Computed values

CaLaMgNbO6 (Cm, no. 8); DFT (r2SCAN); 44 component of the elastic stiffness tensor in Voigt notation 68.3 GPa; 55 component of the elastic stiffness tensor in Voigt notation 84.0 GPa; 66 component of the elastic stiffness tensor in Voigt notation 73.4 GPa; 15 component of the elastic stiffness tensor in Voigt notation -19.8 GPa; 25 component of the elastic stiffness tensor in Voigt notation -7.1 GPa; 35 component of the elastic stiffness tensor in Voigt notation -19.0 GPa
AgO7ScV2 (C2, no. 5); DFT (r2SCAN); 46 component of the elastic stiffness tensor in Voigt notation 13.0 GPa
GaNOZn (Pca2_1, no. 29); DFT (r2SCAN); 44 component of the elastic stiffness tensor in Voigt notation 59.1 GPa; 55 component of the elastic stiffness tensor in Voigt notation 68.5 GPa; 66 component of the elastic stiffness tensor in Voigt notation 65.5 GPa
selenium dioxide (P2_12_12_1, no. 19); r2SCAN+rVV10 and r2SCAN; 44 component of the elastic stiffness tensor in Voigt notation 31.8 GPa; 55 component of the elastic stiffness tensor in Voigt notation 15.9 GPa; 66 component of the elastic stiffness tensor in Voigt notation 11.9 GPa
BaP2Si2 (P4_2mc, no. 105); DFT (r2SCAN); 11 component of the elastic stiffness tensor in Voigt notation 128 GPa; 12 component of the elastic stiffness tensor in Voigt notation 20.9 GPa; 13 component of the elastic stiffness tensor in Voigt notation 36.6 GPa; 33 component of the elastic stiffness tensor in Voigt notation 116 GPa; 44 component of the elastic stiffness tensor in Voigt notation 42.8 GPa; 66 component of the elastic stiffness tensor in Voigt notation 30.9 GPa
NbO4Sn (Cm, no. 8); DFT (r2SCAN); 44 component of the elastic stiffness tensor in Voigt notation 36.5 GPa; 55 component of the elastic stiffness tensor in Voigt notation 65.8 GPa; 66 component of the elastic stiffness tensor in Voigt notation 57.6 GPa; 15 component of the elastic stiffness tensor in Voigt notation -8.3 GPa; 25 component of the elastic stiffness tensor in Voigt notation -10.9 GPa; 35 component of the elastic stiffness tensor in Voigt notation -10.4 GPa
La2Hf2O7 (Cmc21); DFT (r2SCAN); 11 component of the elastic stiffness tensor in Voigt notation 345 GPa; 12 component of the elastic stiffness tensor in Voigt notation 73.0 GPa; 13 component of the elastic stiffness tensor in Voigt notation 103 GPa; 22 component of the elastic stiffness tensor in Voigt notation 140 GPa; 23 component of the elastic stiffness tensor in Voigt notation 49.9 GPa; 33 component of the elastic stiffness tensor in Voigt notation 203 GPa
Bi4HfNi4Zr2 (I-42m, no. 121); DFT (r2SCAN); 11 component of the elastic stiffness tensor in Voigt notation 194 GPa; 12 component of the elastic stiffness tensor in Voigt notation 62.7 GPa; 13 component of the elastic stiffness tensor in Voigt notation 62.3 GPa; 33 component of the elastic stiffness tensor in Voigt notation 188 GPa; 44 component of the elastic stiffness tensor in Voigt notation 52.9 GPa; 66 component of the elastic stiffness tensor in Voigt notation 58.9 GPa